DFT results

- NiGe in Pnma, MnP-type structure, axes b < a < c, in tension along [100], other stresses relaxed: r2SCAN transverse strain (perpendicular to the load and to [010], at 15% tensile strain) 0.0 %, transverse strain (perpendicular to the load and to [010], at 17.5% tensile strain) -0.3 %, transverse strain (perpendicular to the load and to [010], at 20% tensile strain) -0.5 %, transverse strain (perpendicular to the load and to [010], at 22.5% tensile strain) -0.9 %, transverse strain (perpendicular to the load and to [010], at 24% tensile strain) -1.2 %, transverse strain (perpendicular to the load and to [010], at 25% tensile strain) -1.4 %
- cobalt aluminide in Pm-3m, under uniaxial compression along [110], all other stress components relaxed: r2SCAN (remark: run without spin, though a magnetic state lies lower at the highest stress) transverse strain (along [001], at 0.8% compressive strain) 0.3 %, transverse strain (along [001], at 2% compressive strain) 0.8 %, transverse strain (along [001], at 4% compressive strain) 1.8 %, transverse strain (along [001], at 6% compressive strain) 3.3 %, transverse strain (along [001], at 8% compressive strain) 5.0 %, transverse strain (along [001], at 10% compressive strain) 7.0 %
- beryllium selenide in F-43m, under [100] uniaxial tensile stress: r2SCAN (remark: past the first instability in r2SCAN) transverse strain (along [010], at 30% tensile strain) -3.8 %, transverse strain (along [010], at 32.5% tensile strain) -3.8 %, transverse strain (along [010], at 35% tensile strain) -3.8 %, transverse strain (along [010], at 37.5% tensile strain) -3.7 %, transverse strain (along [010], at 40% tensile strain) -3.5 %, transverse strain (along [010], at 42.5% tensile strain) -3.4 %
- copper in Fm-3m, ordered alloy formed by replacing 1 out of every 16 Cu atoms with Al, neutral Im-3m Cu15Al cell, [110] uniaxial tensile loading, all other stresses relaxed to zero: r2SCAN transverse strain (perpendicular to the load and to [001], at 1% tensile strain) 0.2 %, transverse strain (perpendicular to the load and to [001], at 2.5% tensile strain) 0.5 %, transverse strain (perpendicular to the load and to [001], at 5% tensile strain) 1.1 %, transverse strain (perpendicular to the load and to [001], at 6.2% tensile strain) 1.5 %, transverse strain (perpendicular to the load and to [001], at 6.9% tensile strain) 1.8 %, transverse strain (perpendicular to the load and to [001], at 7.5% tensile strain) 2.0 %